First-principles data

At the r²SCAN level, Rb3K2TlF6 (C2/m) shows a V/N of 21.0 Å3/atom. According to r²SCAN, YAu6Ga (C2/m) has a closest Au–Ga contact distance of 2.59 angstrom, a minimum Au–Au interatomic distance of 2.81 angstrom and a closest Y–Au contact distance of 2.89 angstrom.